[rev-vdW-DF2] dissociation of adsorbed CH3C(N)CH2O into adsorbed CH3C(N)CHO and H on Cu(111) (remark: this method missed its lab check): energy barrier for the surface reaction from the adsorbed initial state = 0.95 eV